Calculated properties

Within HSE06, Os_{Zr} in monoclinic zirconium dioxide (P21/c) (charge -1, spin 1/2, about C1 symmetry, nucleus: O with 3 Zr at 2.14 to 2.28 Å and 1 Os at 2.16 Å, 2.16 Å from the atom with the most spin) is found to have a Fermi contact hyperfine coupling a_iso of ¹⁷O of -8.60 MHz, an electron–nuclear dipolar coupling constant T for ¹⁷O (A∥ = A_iso + 2T) of -3.92 MHz, a ¹⁷O NQCC of -2.52 MHz, an asymmetry parameter η of 0.34, an atomic spin population (Voronoi partitioning) of 0.022 electrons and a s-projected spin magnetization within the atom's PAW sphere of 0.001 electrons.
Within DD-PBE0 on HSE06 geometries, the (Zn_{Al}–Ge_{Al}) defect complex in sapphire (aluminum oxide) (charge +1, spin 1/2, about C1 symmetry, nucleus: O with 3 Al at 1.85 to 1.95 Å and 1 Zn at 1.93 Å, 2.7 Å from the atom with the most spin) is found to have a Fermi contact hyperfine coupling a_iso of ¹⁷O of -25.8 MHz, an electron–nuclear dipolar coupling constant T for ¹⁷O (A∥ = A_iso + 2T) of -26.9 MHz, a ¹⁷O NQCC of -4.05 MHz and an atomic spin population (Voronoi partitioning) of 0.155 electrons.